Calculated properties

With r2SCAN+rVV10, we obtain for CsK3Se2 (Pn-3m) a calculated lowest direct bandgap of 2.01 eV. Calculations on Ga3Sc2Lu3O12 (#230) with HSE yield a calculated lowest direct bandgap of 5.54 eV. With HSE, we obtain for perovskite potassium copper fluoride (#140) a calculated lowest direct bandgap of 4.41 eV. With HSE, we obtain for SnF3 (#225) a calculated lowest direct bandgap of 4.69 eV. Calculations on LuNaKF5 (#2) with HSE yield a calculated lowest direct bandgap of 8.70 eV. Calculations on LaSr2SbO6 (#14) with HSE yield a calculated lowest direct bandgap of 5.72 eV. With HSE, we obtain for MnBaAsF (#129) a calculated lowest direct bandgap of 1.86 eV. Calculations on thallium tungstate (#164) with HSE yield a calculated lowest direct bandgap of 4.24 eV. With HSE, we obtain for HgPbAg2Cl6 (#146) a calculated lowest direct bandgap of 3.29 eV. Calculations on Ba2Na10O7 (#164) with HSE yield a calculated lowest direct bandgap of 3.73 eV. Calculations on TaTe4I (#2) with HSE yield a calculated lowest direct bandgap of 0.70 eV. With HSE, we obtain for barium titanate (#20) a calculated lowest direct bandgap of 3.65 eV. Measurements on BaTiO3 (P4mm) find a smallest direct gap of 3.05 eV (298 K, optical absorption).